DFT results

Compound & Symmetry & Case & Theory & Ionisation energy [eV] \\
\hline
tetragonal MnCu₂SiS₄ & I-42m & (100) surface, 10.6 Å thin film & HSE06 & 6.89 \\